DFT results

## KNaThF6 (space group P3)
DFT (r2SCAN) results
density: 5.20 g/cm3
decomposition energy ΔEd (compound minus competing phases): 21 meV atom⁻¹
cohesive energy (E_coh): 5.31 eV/atom
experimental value: KNaThF6 (P-3): density = 4.987 g/cm³ (X-ray density, X-ray diffraction)

## NaTlBi2 (space group P4/mmm)
r²SCAN+rVV10 results
density: 9.13 g/cm3
decomposition energy ΔEd (compound minus competing phases): 13 meV atom⁻¹
cohesive energy (E_coh): 2.34 eV/atom
density of states at the Fermi energy: 0.39 per eV per atom

## ThIrAl2Si (space group I4mm)
DFT (r2SCAN) results
density: 8.92 g/cm3
decomposition energy ΔEd (compound minus competing phases): -13 meV atom⁻¹
cohesive energy (E_coh): 5.91 eV/atom
density of states at the Fermi energy: 0.29 per eV per atom

## SiH3Br (space group Cmc21)
PBE+D3 results
density: 2.16 g/cm3

## Ca6NiGaSn (space group Immm)
DFT (r2SCAN) results
density: 3.06 g/cm3
decomposition energy ΔEd (compound minus competing phases): 59 meV atom⁻¹
cohesive energy (E_coh): 2.94 eV/atom
density of states at the Fermi energy: 0.53 per eV per atom

## orthorhombic germanium selenide
r²SCAN+rVV10 results
density: 5.37 g/cm3
decomposition energy ΔEd (compound minus competing phases): 24 meV atom⁻¹
cohesive energy (E_coh): 3.60 eV/atom
experimental value: density = 5.6 g/cm³ (orthorhombic, 298 K), cohesive energy = 642 kJ/mol (heats of formation)

## BaGe2S4 (space group C2/m)
DFT (r2SCAN) results
density: 3.07 g/cm3
cohesive energy (E_coh): 3.97 eV/atom

## BaSn(BO3)2 (space group R-3)
DFT (r2SCAN) results
density: 4.80 g/cm3
decomposition energy ΔEd (compound minus competing phases): -22 meV atom⁻¹
cohesive energy (E_coh): 6.08 eV/atom

## YRu2B2C (space group I4/mmm), no spin
DFT (r2SCAN) results
density: 7.29 g/cm3
cohesive energy (E_coh): 6.49 eV/atom
density of states at the Fermi energy: 0.719 per eV per atom

## K4Pd2Sn9 (space group I4mm)
DFT (PBE) results
density: 4.46 g/cm3
decomposition energy ΔEd (compound minus competing phases): 27 meV atom⁻¹
cohesive energy (E_coh): 2.92 eV/atom

## inverse spinel nickel manganite (space group Imma)
DFT (r2SCAN) results
density: 5.30 g/cm3
decomposition energy ΔEd (compound minus competing phases): 14 meV atom⁻¹
cohesive energy (E_coh): 5.04 eV/atom

## Co2O(PO4) (space group P-1)
r²SCAN+U results
density: 4.56 g/cm3
decomposition energy ΔEd (compound minus competing phases): 58 meV atom⁻¹